vacant O site with hydrogen introduced, located close to where amorphous Al2O3 meets the (001) face of bixbyite In2O3, distance to interface 1: 2.4 Å, bixbyite In2O3 side
functional: HSE06
remark: one site in one model; shallow levels aren't counted; the passivant doesn't stay bonded at the defect; its depth differs with its charge
q_stable (EF = E_VBM of bixbyite In2O3): 3 e
stable charge state with the Fermi level at the conduction band minimum of bixbyite In2O3: 1 e